## initially clean Si(100)-p(2×2) with buckled dimers after adsorption of 3.4 H atoms per nm², 1.18 nm² cell
RPBE//r²SCAN+rVV10 results
remark: r2SCAN+rVV10 missed its lab check on level shifts
shift of the vacuum level from the unmodified surface, relative to the potential deep in the slab: -0.16 eV

## hydroxylated (101) face of α-cristobalite (SiO2) bearing 4.9 Q³ silanols per nm², etch step (*O)3Zr(OH) + HF(g) + H2O(g) → (*O)3ZrF + H2O(g) + H2O(g) (HF replacing OH, with H2O as the proton's relay; Zr in place of the reacting Si atom), 1.63 nm² cell
r²SCAN+rVV10 results
remark: the saddle covers only a later part of the step; the saddle may be that of another motion
out-of-plane dipole change per cell at the transition state (relative to the surface before reaction, positive outwards): 0.17 e Å

## BCl3 in the solid state, molecular crystal, space group P63/m, 2 formula units per primitive cell
r²SCAN+rVV10//rev-vdW-DF2 results
remark: the same calculation in rev-vdW-DF2 missed its lab check on differences between like compounds; melting and decomposition are ignored
log₁₀(P_sat/Pa) at -150 °C: -3.3
log₁₀(P_sat/Pa) at -100 °C: 1.5
log₁₀(P_sat/Pa) at -50 °C: 4.1
log₁₀(P_sat/Pa) at 25 °C: 6.3
solid–vapour equilibrium temperature at 1 Torr: 183 K

## Rh3ScSi7 in R-3c, r2SCAN structure
LAK + Boltzmann transport with a constant mean free path results
remark: the same calculation in r2SCAN missed its lab check; the mean Hall coefficient's sign depends on the scattering that is assumed; so anisotropic that a polycrystal's value can lie far from the mean
low-field Hall coefficient R_0 for H ∥ a at T = 295 K: -17.7 ×10⁻¹⁰ m³/C
ordinary Hall coefficient R_0 in the low-field limit (T = 295 K, H ∥ c, negative for electrons): -21.2 ×10⁻¹⁰ m³/C
low-field ordinary Hall constant at 295 K, averaged over field directions (positive if hole-like): -18.9 ×10⁻¹⁰ m³/C